r2SCAN ΔSCF on r2SCAN+rVV10 geometries predicts that a surface Ga atom (bonded to 3 O, and to Cl of the adsorbate; 1.1 Å below the adsorbate-free surface's top heavy atom) beside reacted MoO2Cl2 (split into ClMoO2 (on O) and Cl (on Ga)) on amorphous InGaZnO4 surface with OH at an areal density of 6.9 nm⁻² (areal coverage of 0.86 per square nanometer) (remark: its lab check passed, but had no case like this; one small patch, and a learned potential made the glass; the surface is metastable, as it has a lower form; other products may be lower) has a XPS chemical shift of Ga 2p3/2 from the substrate component of 0.81 eV, a ΔBE_initial(Ga 2p3/2) vs. substrate peak of 0.48 eV and a Ga 2p3/2 final-state shift vs. the substrate line of 0.33 eV.